Simulation summary

orthorhombic ScTaIr2Sb2 [No. 31], conduction-band electrons by HSE06 with spin–orbit coupling => Seebeck coefficient S at T = 900 K and doping concentration 1e+18 cm⁻³ -594 μV K⁻¹, Seebeck coefficient S at T = 900 K and doping concentration 1e+19 cm⁻³ -407 μV K⁻¹, Seebeck coefficient S at T = 900 K and doping concentration 1e+20 cm⁻³ -223 μV K⁻¹, Seebeck coefficient S at T = 900 K and doping concentration 1e+21 cm⁻³ -88 μV K⁻¹